compound & space group & system & method & remark & result \\
\hline
PtAlS$_2$ & R$\bar{3}$m & - & r²SCAN & - & DOS near E$_F$ (about ±0.2 eV) 0.431 states/eV per atom; average Fermi velocity 4.356 10⁵ m/s; directionally averaged bare plasma frequency 3.757 eV; intraband plasma frequency ω$_p$ (E ∥ ab) 4.250 eV; free-carrier plasma energy in the c direction 2.494 eV; product of resistivity and electron mean free path, averaged over directions 18.28 10⁻¹⁶ Ω m² \\
AgHf$_4$C$_2$S & P$\bar{6}$m2 & - & HSE03 & - & DOS near E$_F$ (about ±0.2 eV) 0.434 states/eV per atom \\
Ni$_2$Si (dinickel silicide) & P4/nmm & - & MN12-SX & - & DOS near E$_F$ (about ±0.2 eV) 0.118 states/eV per atom \\
YLa$_2$Ag & I$\bar{4}$m2 & - & mBEEF & doubtful: the average over energy may be far from the value at the Fermi level itself, and can even change the other way & DOS near E$_F$ (about ±0.2 eV) 1.486 states/eV per atom \\
NiCo$_3$Rh$_2$Ti$_2$ & Fmmm & ε_[001] = -1.2%, uniaxial & r²SCAN & - & DOS near E$_F$ (about ±0.2 eV) 0.903 states/eV per atom; energy relative to the unstrained structure 1.271 meV atom⁻¹; uniaxial stress σ (positive in tension) -2.849 GPa \\
Cd2Ni3Si & R-3m & - & rSCAN & - & DOS near E$_F$ (about ±0.2 eV) 0.390 states/eV per atom \\
RhLiTe$_2$ & P$\bar{3}$m1 & - & r²SCAN & - & DOS near E$_F$ (about ±0.2 eV) 0.214 states/eV per atom; average Fermi velocity 3.159 10⁵ m/s \\
Ni$_2$B (dinickel boride) & I4/mcm & ε_[001] = -2.4%, uniaxial & WC & - & DOS near E$_F$ (about ±0.2 eV) 0.637 states/eV per atom \\
WZrSSe$_3$ & P3m1 & - & HSE & - & DOS near E$_F$ (about ±0.2 eV) 0.212 states/eV per atom \\
AuAgNa$_2$Te$_2$ & P$\bar{6}$m2 & - & v2-sregTM & - & DOS near E$_F$ (about ±0.2 eV) 0.027 states/eV per atom \\
ScNiAl & P-62m & - & HSE & - & DOS near E$_F$ (about ±0.2 eV) 0.599 states/eV per atom \\
δ-tungsten mononitride & - & +2.25% shear, axes [0001] and [1$\bar{1}$00] & optB86b-vdW & - & DOS near E$_F$ (about ±0.2 eV) 0.517 states/eV per atom; average Fermi velocity 6.983 10⁵ m/s; energy relative to the unstrained structure 1.994 meV atom⁻¹; τ$_{shear}$ 2.860 GPa \\
Sn$_2$CuBa & R$\bar{3}$m & - & r²SCAN & - & DOS near E$_F$ (about ±0.2 eV) 0.309 states/eV per atom; average Fermi velocity 7.019 10⁵ m/s; directionally averaged bare plasma frequency 3.923 eV; intraband plasma frequency ω$_p$ (E ∥ ab) 4.218 eV; free-carrier plasma energy in the c direction 3.253 eV; product of resistivity and electron mean free path, averaged over directions 24.54 10⁻¹⁶ Ω m² \\
InPdPtSc & F$\bar{4}$3m & - & GGA-PBEsol & - & DOS near E$_F$ (about ±0.2 eV) 0.469 states/eV per atom; average Fermi velocity 6.655 10⁵ m/s; G$_H$ 37.88 GPa; Young's modulus (Voigt–Reuss–Hill average) 104.8 GPa; stiffness matrix element C11 167.6 GPa; stiffness matrix element C12 141.1 GPa \\
AlYLaAg & F$\bar{4}$3m & in the MgLaYAl lattice & r²SCAN & - & DOS near E$_F$ (about ±0.2 eV) 0.822 states/eV per atom; average Fermi velocity 2.413 10⁵ m/s; directionally averaged bare plasma frequency 2.156 eV; product of resistivity and electron mean free path, averaged over directions 24.23 10⁻¹⁶ Ω m² \\
AlPt$_2$Y & R$\bar{3}$m & - & optB88-vdW & - & DOS near E$_F$ (about ±0.2 eV) 0.478 states/eV per atom; average Fermi velocity 6.284 10⁵ m/s \\
Au$_3$Si & P6$_3$/mmc & - & r²SCAN+SOC & - & DOS near E$_F$ (about ±0.2 eV) 0.268 states/eV per atom \\
TaPt & P4/nmm & -1.5% biaxial strain in the (100) plane & GGA-PBEsol & - & DOS near E$_F$ (about ±0.2 eV) 0.476 states/eV per atom; average Fermi velocity 5.484 10⁵ m/s; energy relative to the unstrained structure 5.476 meV atom⁻¹; mean in-plane stress (negative in compression) -3.490 GPa \\
ZnRh$_5$ & P4/mmm & (001) biaxial strain, ε = +0.8% & mBEEF & - & DOS near E$_F$ (about ±0.2 eV) 1.165 states/eV per atom; energy relative to the unstrained structure 1.811 meV atom⁻¹; mean in-plane stress (negative in compression) 2.949 GPa \\
PtMo$_3$ & P2/m & - & HSE12s & - & DOS near E$_F$ (about ±0.2 eV) 0.606 states/eV per atom; average Fermi velocity 4.927 10⁵ m/s \\
GaAg$_2$Ca$_3$ & Cmmm & - & DFT-LDA & - & DOS near E$_F$ (about ±0.2 eV) 0.581 states/eV per atom \\
Zn$_2$NiHf & F$\bar{4}$3m & - & DFT-LDA & - & DOS near E$_F$ (about ±0.2 eV) 0.406 states/eV per atom; average Fermi velocity 3.993 10⁵ m/s; G$_H$ 43.29 GPa; Young's modulus (Voigt–Reuss–Hill average) 119.0 GPa; stiffness matrix element C11 185.1 GPa; stiffness matrix element C12 145.4 GPa \\
BaRh2GeAs & I4mm & +1.5% biaxial strain in the (001) plane & DFT-LDA & - & DOS near E$_F$ (about ±0.2 eV) 0.535 states/eV per atom \\
NbMo$_3$ & Cmcm & - & GGA-PBEsol & - & DOS near E$_F$ (about ±0.2 eV) 0.469 states/eV per atom; G$_H$ 110.9 GPa; Young's modulus (Voigt–Reuss–Hill average) 291.0 GPa; Voigt-Reuss-Hill Poisson ratio ν$_{VRH}$ 0.311; aggregate compressional wave velocity V$_P$ 6.360 km s⁻¹; polycrystalline shear wave velocity 3.329 km s⁻¹ \\
CaAgSi3 & I4mm & - & HSE & - & DOS near E$_F$ (about ±0.2 eV) 0.187 states/eV per atom \\
In$_2$AgBaGe & Imm2 & - & optB86b-vdW & - & DOS near E$_F$ (about ±0.2 eV) 0.255 states/eV per atom \\
Sn$_2$YAl & I4/mmm & in the MgYSn$_2$ lattice & HSE & - & DOS near E$_F$ (about ±0.2 eV) 0.375 states/eV per atom; average Fermi velocity 8.603 10⁵ m/s \\
VWSi$_2$ & P$\bar{6}$m2 & - & r²SCAN & - & DOS near E$_F$ (about ±0.2 eV) 0.559 states/eV per atom; average Fermi velocity 3.488 10⁵ m/s; directionally averaged bare plasma frequency 4.318 eV; intraband plasma frequency ω$_p$ (E ∥ ab) 4.287 eV; free-carrier plasma energy in the c direction 4.378 eV; product of resistivity and electron mean free path, averaged over directions 12.36 10⁻¹⁶ Ω m² \\
Al$_2$PdY & Cmcm & - & DFT-LDA & - & DOS near E$_F$ (about ±0.2 eV) 0.484 states/eV per atom \\
MgCu2In & Fm-3m & - & mBEEF & - & DOS near E$_F$ (about ±0.2 eV) 0.203 states/eV per atom; average Fermi velocity 13.17 10⁵ m/s \\
NiAl (nickel monoaluminide) & P2$_1$3 & - & TPSS & - & DOS near E$_F$ (about ±0.2 eV) 0.351 states/eV per atom \\
AgCu8 & I4/mmm & +1.6% biaxial strain in the (001) plane & HSE & doubtful: the k-mesh, or the interpolation on it, may be too coarse & DOS near E$_F$ (about ±0.2 eV) 0.237 states/eV per atom \\